DFT results

Task: estimate the DFT-PBEsol result for cobalt (space group P63/mmc, No. 194) (one-dimensional strain normal to (10-10), laterally clamped) (remark: past the first instability in PBEsol).
Answer: in-plane normal stress σ_[-12-10] at σ_max (+ for tension) 18.6 GPa, normal stress along the in-plane direction transverse to [-12-10] at the highest stress (tensile positive, compressive negative) 22.5 GPa, min. Co-Co distance at max. stress (neighbors defined at zero strain) 2.46 Å and maximum Co-Co distance at maximum stress among pairs that are neighbors at zero strain 2.97 Å